{"compound": "ordered AgGa2.5Al2.5", "space_group": "#12", "method": "r²SCAN", "plasma frequency [eV]": 6.98, "rms Fermi velocity [×10⁵ m/s]": 10.0, "resistivity times mean free path [×10⁻¹⁶ Ω m²]": 10.9, "lowest plasma frequency [eV]": 6.20, "highest plasma frequency [eV]": 7.72, "resistivity times mean free path along best axis [×10⁻¹⁶ Ω m²]": 9.05}
{"compound": "MnPd2Au6", "space_group": "C2/m", "method": "r²SCAN", "net magnetic moment [μB per atom]": 0.00}